Computed values

formula	case	functional	remark	result
WF₆ on an amorphous HfO₂ film surface with [OH] = 6.7 nm⁻²	undissociated, 0.84 molecules/nm²	RPA@PBEsol//r2SCAN+rVV10	not checked against measurements; partly dissociated, with a bond stretched by over 18%; one small patch, and a learned potential made the glass; a bond of the surface opens	ΔE_ads (negative means binding) -1.88 eV
GaMe3 adsorbed on Si(111), with one H on each top Si atom	undissociated, 0.87 molecules/nm²	RPBE-D3//r2SCAN+rVV10	not checked against measurements	ΔE_ads (negative means binding) -0.36 eV
SiMe2(NMe2)2 adsorbed on TiN(111), with a full layer of O in the places of the next N	undissociated, 1.08 molecules/nm²	r2SCAN+rVV10	not checked against measurements; an idealized termination; a bond of the surface opens	ΔE_ads (negative means binding) -1.53 eV
adsorption system of SiHCl₃ on hydroxylated Y₂O₃(111) (bixbyite), 3.1 bridging OH nm^-2	undissociated, 0.52 molecules/nm²	r2SCAN+rVV10	not checked against measurements; at best metastable, as a reacted form is lower in r2SCAN+rVV10	ΔE_ads (negative means binding) -2.23 eV
Mo(C₆H₆)₂(ads) on dehydrated amorphous SiO₂, 1.4 free OH per 100 Å², strained Si exposed	undissociated, 0.69 molecules/nm²	HSE06-D3//r2SCAN+rVV10	the same calculation in r2SCAN+rVV10 missed its lab check; one small patch, and a learned potential made the glass; the surface is metastable, as it has a lower form	ΔE_ads (negative means binding) -1.01 eV
CO on clean β-Ga₂O₃(010)	undissociated, 0.73 molecules/nm²	RPBE-D3//r2SCAN+rVV10	the surface is metastable, as it has a lower form; a bond of the surface opens	ΔE_ads (negative means binding) -1.21 eV
PF₃ on CO-precovered Rh(111) (4.0 CO/nm²)	periodic surface cell of 1.01 square nanometres	RPBE//rev-vdW-DF2	the same calculation in rev-vdW-DF2 missed its lab check on clean surfaces	binding energy to the surface (negative if bound) -1.11 eV; ΔE_ads relative to the clean surface (positive = weaker adsorption) 0.09 eV
Si₂Cl₆ on amorphous Al₂O₃ (7.2 F per nm²)	undissociated, 0.90 molecules/nm²	ωB97M-V//r2SCAN+rVV10	not checked against measurements; one small patch, and a learned potential made the glass; the surface is metastable, as it has a lower form	ΔE_ads (negative means binding) -0.86 eV
HI on Ru(0001) with 5.9 preadsorbed I atoms per nm²	periodic surface cell of 1.02 square nanometres	r2SCAN+rVV10//rev-vdW-DF2	the same calculation in rev-vdW-DF2 missed its lab check on clean surfaces	binding energy to the surface (negative if bound) -0.90 eV
MeOH adsorbed on Ge(100)-(2×1), with one H on each dimer atom	undissociated, 0.78 molecules/nm²	rev-vdW-DF2//r2SCAN+rVV10	not checked against measurements	ΔE_ads (negative means binding) -0.27 eV
NO on bare CoSi₂(111) terminated by a Si-Co-Si trilayer	undissociated, 0.91 molecules/nm²	r2SCAN+rVV10	not checked against measurements	ΔE_ads (negative means binding) -2.14 eV
acetic acid adsorbed on bare anatase TiO2(101)	undissociated, 0.86 molecules/nm²	RPA+rSE@PBEsol//r2SCAN+rVV10	this method missed its lab check	ΔE_ads (negative means binding) -1.49 eV
thiophene adsorbed on bare monoclinic WO3(001)	undissociated, 0.92 molecules/nm²	r2SCAN+rVV10	not checked against measurements	ΔE_ads (negative means binding) -0.81 eV
C₂H₄ on Ir(111) with 3.9 preadsorbed I atoms per nm²	periodic surface cell of 1.03 square nanometres	r2SCAN+rVV10//rev-vdW-DF2	the same calculation in rev-vdW-DF2 missed its lab check on clean surfaces	binding energy to the surface (negative if bound) -1.44 eV; ΔE_ads relative to the clean surface (positive = weaker adsorption) 0.16 eV
CH3F adsorbed on Mo(111)	-	rev-vdW-DF2	this method missed its lab check	binding energy to the surface (negative if bound) -0.40 eV; formation energy relative to CH₄(g), HF(g) and H₂(g) 0.71 eV
Hf(OiPr)4 adsorbed on amorphous Si3N4 with 4.3 NH2 and 4.3 NH per nm²	undissociated, 0.43 molecules/nm²	RPBE-D3//r2SCAN+rVV10	not checked against measurements; partly dissociated, with a bond stretched by over 18%; one small patch, and a learned potential made the glass; counts from the monomer, though the vapour can be largely dimers; the surface is metastable, as it has a lower form; a bond of the surface opens	ΔE_ads (negative means binding) -1.74 eV
CO adsorbed on θ-TaN(0001), with a full layer of NH in the places of the next N	coverage 1.12 per nm², intact	RPA@PBEsol//r2SCAN+rVV10	not checked against measurements; an idealized termination; a bond of the surface opens	ΔE_ads (negative means binding) -0.27 eV
ZnMe2 adsorbed on fluorinated bixbyite In2O3(111), with 10.1 F per nm²	undissociated, 0.56 molecules/nm²	rev-vdW-DF2//r2SCAN+rVV10	not checked against measurements; its spin isn't that in which it was relaxed; the gap nearly closes, so it's sensitive to the cell and method; one of several forms of this termination; at best metastable, as a reacted form is lower in r2SCAN+rVV10	ΔE_ads (negative means binding) -0.88 eV
BF₃ adsorbed on a bare Si₀.₅Ge₀.₅(100) slab, p(2×2), dimers buckled	undissociated, 0.82 molecules/nm²	ωB97M-V//r2SCAN+rVV10	the same calculation in r2SCAN+rVV10 missed its lab check; one random arrangement of the alloy; at best metastable, as a reacted form is lower in r2SCAN+rVV10	ΔE_ads (negative means binding) -0.35 eV
CF₂ on the GaN(0001) surface with 3/4 ML OH and 1/4 ML H₂O on the top Ga atoms	undissociated, 0.95 molecules/nm²	rev-vdW-DF2//r2SCAN+rVV10	not checked against measurements; the slab has an unscreened polarization field; the surface is metastable, as it has a lower form; at best metastable, as a reacted form is lower in r2SCAN+rVV10	ΔE_ads (negative means binding) -0.60 eV